rhombohedral TmCsTe$_2$ (R-3m) by HSE06 (remark: doubtful) => theoretical band gap 1.38 eV
monoclinic MnFe$_4$Pt$_3$ (Pm), +2% biaxial (001) strain at constant perpendicular cell length by HSE06 => theoretical band gap 0.00 eV